| compound | space group | case | functional | remark | result |
|---|---|---|---|---|---|
| orthorhombic LaTiO3 | - | +0.8% strain applied along the [001] axis | r2SCAN | - | near-Fermi-level density of states (DOS, window half-width ≈ 0.4 eV) 0.485 states/eV per atom; E_strain 0.393 meV atom⁻¹; uniaxial stress (+ tensile, − compressive) 1.394 GPa |
| C28H22O2S4 | P21/c | external pressure of 1 GPa | HSE06+D3(BJ) | doubtful: the cell isn't fully relaxed | calculated lowest direct bandgap 1.913 eV; orientationally averaged effective hole mass (harmonic average) 1.290 m₀ |